DFT results

We ran r2SCAN+D3(BJ) on AlPS4 (aluminium thiophosphate) [I222, no. 23] and found that its calculated E_g (direct) is 2.962 eV.
We ran PBE on Ta5V5N12 [P321, no. 150] and found that its density of states N(E) averaged over approximately E_F ± 0.4 eV is 0.324 states/eV per atom, its spin polarization near E_F is 55.69 % and its maximum local spin moment is 0.946 μB.
When TiCoCuAl [P4mm, no. 99] is calculated with PET-OMat-S (machine-learned potential) (remark: without LO-TO splitting), the highest-frequency Γ mode without LO–TO splitting is 309 cm-1.
We ran PBE on Ag6SiMoO8 [R3] (+2.25% biaxial strain in the (10-10) plane, other dimensions held) and found that its electron band mass is 0.57 mₑ.
When Ba2ZrTiO6 [Pmm2, no. 25] ((010) in-plane biaxial strain of -0.5%) is calculated with PBE, the maximum distance from Ti to its first-shell neighbors is 2.066 Å and the perpendicular strain ε_⊥ along the (010) normal is 0.317 %.
We ran PBEsol on a sheet of CrCl3 (+1% biaxial strain in its plane) and found that its lowest optical-branch frequency at the BZ center (negative for an imaginary mode) is 105.0 cm-1.
We ran r2SCAN+D3(BJ) on Al2B2As3P [P-6m2, no. 187] and found that its density of states N(E) averaged over approximately E_F ± 0.2 eV is 0.277 states/eV per atom.
When Si2CGe [I-42d] (+2% biaxial strain in the (001) plane) is calculated with GFN1-xTB (tight binding), the electron band mass is 0.33 mₑ.